With scalar-relativistic r2SCAN, we obtain for a free pair of neutral hydrogen and arsenic atoms (lowest state found, a positive value means As is the positive end of the dipole) a dipole moment at R = 0.6 Å of -1.16 D, a dipole moment at R = 0.7 Å of -1.21 D, a dipole moment at R = 0.8 Å of -1.17 D, a dipole moment at R = 0.9 Å of -1.08 D, a dipole moment at R = 1 Å of -0.96 D and a dipole moment at R = 1.1 Å of -0.82 D.

With r²SCAN, we obtain for interstitial Zn in GaAl7N8 [No. 8] (atomically ordered alloy) a d_min(Zn–N), q = +2 of 1.89 Å, a d_min(Zn–N), q = 0 of 1.96 Å and a d_min(Zn–N), q = -2 of 1.91 Å.

Calculations on InGaZnO4 (R3m) with Ti on 25% of the Ga sites (3.1×10²¹ cm⁻³) (crystal with Ga and Zn in separate layers, periodic array of neutral dopants, at the undoped r2SCAN lattice, no spin-orbit coupling) with TASK on r2SCAN geometries (remark: not checked against measurements; dopant states pin the Fermi level, so the carrier count is an estimate) yield a total spin moment per impurity of 0.56 μB, a Ti local moment of 0.50 μB and a magnetic moment on the nearest neighbors of Ti of -0.06 μB.

Calculations on the reaction ZrCpCl2* → ZrCl2* + (Cp)* on Si-terminated ZrSi2(021) (axes c < a < b) with harmonic transition-state theory on RPBE//rev-vdW-DF2 (remark: close to its periodic image, so may depend on the cell's size; the barrier may be too low, as DFT didn't follow the whole path; a much lower path may exist) yield a log10(kf/s⁻¹) at 200 °C of -6.4, a log10(kf/s⁻¹) at 300 °C of -3.0, a log10(kf/s⁻¹) at 400 °C of -0.6 and a log₁₀(k_−1/s⁻¹), reverse step, per site with θ = 1 for each reacting adsorbate, T = 300 °C of 5.1.

With PBEsol, we obtain for Pd5ZnSe [No. 123] (r²SCAN geometry) a Fermi velocity averaged over the Fermi surface of 5.11 ×10⁵ m/s.

Calculations on initially bare Au(100), after adsorbing 3.0 Br per nm² (1.34 nm² cell) with RPBE//r2SCAN+rVV10 (remark: r2SCAN+rVV10 missed its lab check on level shifts) yield a work function (WF) of 5.32 eV and a work function change upon surface modification of 0.47 eV.

Calculations on wurtzite AlN doped with Y (25% of all cation sites), with the dopants restricted to alternating c-planes (no applied stress or strain, modeled with an Al36Y12N48 cell) with r2SCAN+rVV10 (remark: not checked against measurements) yield a lattice constant a of 3.279 Å and a lattice constant c of 5.190 Å.

With PBE0-D3(BJ)//ωB97X-D3(BJ), we obtain for the gas-phase dissociative ionization e⁻ + MoCl4(OMe) → MoCl3(OMe)⁺ + Cl + 2 e⁻ (remark: not checked against measurements) a 0 K thermochemical limit for the reaction of 10.42 eV.

Calculations on the band of the O-H stretch of weakly hydrogen-bonded OH bonded to Ga (2 modes per cell) on hydroxylated β-Ga2O3(010) bearing 5.8 terminal OH and 5.8 μ-OH per nm² (in-plane cell area of 1.4 nm²) with PBEsol (remark: not checked against measurements) yield an IIR per cell (E ⊥ surface) of 10 km/mol.

With r2SCAN-D4//ωB97X-D3(BJ), we obtain for the gas-phase dissociative ionization e⁻ + AlHBr2 → AlHBr⁺ + Br + 2 e⁻ (remark: not checked against measurements) a 0 K thermochemical limit for the reaction of 11.72 eV.

Calculations on the etch step CH2F2(g) → CH2F (on 1 Hf and 1 O) + F (on 1 Hf) (CH2F2 breaking its C-F bond) on bare amorphous HfO2 surface (surface area of 1.19 nm² per cell) with r2SCAN+rVV10 (remark: one patch of a glass that a learned potential made) yield a fluorine-carbon distance in the transition-state geometry, for the bond that breaks of 1.88 Å and a lower-bound estimate of the imaginary harmonic frequency at the transition state of 355 1/cm.

Calculations on a P atom occupying a Te lattice site in alpha-TeO2 [No. 92] with DD-RSH-CAM yield a d_min(P–O), q = +1 of 1.50 Å, a P displacement from the ideal lattice site, charge state +1 of 0.53 Å, a d_min(P–O), q = 0 of 1.46 Å, a P displacement from the ideal lattice site, charge state 0 of 0.61 Å, a d_min(P–O), q = -1 of 1.45 Å and a P displacement from the ideal lattice site, charge state -1 of 0.66 Å.

Calculations on a stack of α-In2Se3 (fourfold side down), α-In2Se3 (fourfold side up) and α-In2Se3 (fourfold side down) (bottom to top) in AbBcA CaBbC AbBcA stacking (bottom-up stacking notation, uppercase anions) with optB86b-vdW (remark: not checked against measurements) yield an avg. ESP at layer 2 atoms minus avg. ESP at layer 1 atoms (bottom-up numbering) of 5.3 mV and an avg. ESP at layer 3 atoms minus avg. ESP at layer 2 atoms (bottom-up numbering) of -14.9 mV.

With LDA on r2SCAN+rVV10 geometries, we obtain for Y_Hf–V_O complex at the 180° (100) domain wall in orthorhombic Pca2_1 HfO2 (with the tetragonal pattern reversed and the polar layers in register, charge +1, defect at (0, 0, 0) and (0.25, -0.25, -0.25) of the non-polar parent's cell, 3-fold O site, one defect per 51 Å² of wall) (remark: not checked against measurements; the defect changes its form as the wall passes; a layer can be half reversed, so the wall's places are only nominal; the wall slides freely from some places; the wall is held partway through a step, so it depends on the defects' spacing; uncorrected for its images' field, which can attract the wall) a binding energy of the defect to the domain wall, positive for attraction of 0.901 eV.

Calculations on a 5-layer stack of WS2 in AbA BcB CaC BcB CaC stacking (bottom-up stacking notation, uppercase anions) with rev-vdW-DF2 with spin-orbit coupling (remark: not checked against measurements) yield a valence band edge Ev at the zone centre relative to the vacuum above the top surface of -5.385 eV, a fraction of the VBM probability density in layer 1 from the bottom of 3 %, a fraction of the VBM probability density in layer 2 from the bottom of 22 %, a fraction of the VBM probability density in layer 3 from the bottom of 42 %, a fraction of the VBM probability density in layer 4 from the bottom of 27 % and a fraction of the VBM probability density in layer 5 from the bottom of 6 %.

Calculations on the gas-phase dissociation SiPhCl2 → SiPhCl + Cl with B2GP-PLYP-D3(BJ)//ωB97X-D3(BJ) (remark: not checked against measurements) yield a D_0 of 3.23 eV.

Calculations on V_N defect in the interface region of Si2N2O on Si(001) (interface 2, depth 1.7 Å into a-Si2N2O, 3 silicon neighbors) with HSE06 (remark: one site in one model; a nearby site is lower; a lower state of another sort isn't counted; this method missed its lab check) yield an ε(+1/0) − E_VBM, Si of 0.71 eV, a distance of the (+1/0) trap level below EC of Si of 0.42 eV, a defect level (+1/0) above EV of a-Si2N2O of 2.43 eV and an EC − Et (+1/0, a-Si2N2O) of 2.58 eV.

Calculations on MoO2Cl2(ad) → MoOCl2(ad) + O(ad) on β-Mo2N(001) (Mo/N-terminated) with optB88-vdW//rev-vdW-DF2 (remark: this method puts whole depositions too far uphill) yield a reaction energy with each species adsorbed separately of 1.08 eV.

Calculations on a Zn atom (bonded to 4 O; to 5 O without the defect; 2.58 Å from the defect) at interstitial H (charge -1; as a hydroxyl; nearest metals Zn at 2.5 Å, Ga at 2.6 Å, Zn at 2.6 Å, Ga at 2.8 Å and In at 2.8 Å) in amorphous InGaZnO4 (cooled at 270 K/ps) with LAK on r2SCAN geometries (remark: such values missed their lab check; a learned potential made the glass; it may ionize in a larger cell; metals trap two of the electrons, and in HSE06 such forms are almost never as stable as charge +1) yield a ⁶⁷Zn quadrupolar coupling constant C_Q of 19.7 MHz.

With PBEsol on HSE06 geometries, we obtain for a N atom occupying an O lattice site in rutile SnO2 (+3 charge state, S = 1, near-C1 symmetry) (remark: such values missed their lab check; this charge is never the stable one; not corrected for spin contamination) an axial ZFS DSS from the spin-spin interaction alone of 25160 MHz and a magnitude of the zero-field splitting parameter E (spin-spin contribution only) of 349 MHz.

Calculations on SiBr4 adsorbed on Si(100)-(2×1), with one Cl on each dimer atom (coverage 0.85 per nm², intact) with r2SCAN+rVV10 yield a minimum nonbonded Br(ads)···Cl(surf) distance of 3.64 Å and a largest Br-Si bond length change upon adsorption of 0.005 Å.

Calculations on one He atom in C96H54 model of a-C:H at 36 at% H (most favorable site in one cell, center to nearest glass atom 2.65 Å before insertion, shortest contact after insertion 2.65 Å for He–H, no thermal motion) with r2SCAN+rVV10 (remark: the glass is a bond-switching model) yield an atoms-in-molecules (AIM) charge on helium of -0.01 e, a maximum atomic displacement of the glass of 0.00 Å and a glass deformation energy E_def of 0.00 eV.

Calculations on a Co atom occupying a Ru lattice site in Ru2Al3 [No. 139] with RPBE (remark: not checked against measurements) yield a defect formation energy relative to the lowest-energy Co site at the Ru-rich limit where a native defect becomes spontaneous of 0.85 eV, a defect formation energy relative to the lowest-energy Co site at the Al-rich limit where a native defect becomes spontaneous of 0.00 eV and a formation energy relative to the most stable Co site, at the midpoint of the chemical potential range of 0.00 eV.

With rev-vdW-DF2//r2SCAN+rVV10, we obtain for the reaction Hf(NMe2)4 → C8H23HfN4* + H* (by C-H scission; Hf(NMe2)4 = tetrakis(dimethylamido)hafnium) at a full inhibitor layer of butylphosphonic acid (bound by BuPO3H2 → PC4H10O3* + ½ H2; 5.7 per nm²) on bare Ru(0001) (1.57 nm² cell) (remark: not checked against measurements; a surface atom is drawn up, over an unknown barrier; from a constrained structure, not a true saddle; its electronic state is in doubt; the reference layer relaxed to a lower form) an apparent activation energy relative to the separated reactants of 8.36 eV, an activation barrier relative to the adsorbed state of 8.92 eV and a ΔETS, inhibited minus uninhibited surface, each at its best site of 11.19 eV.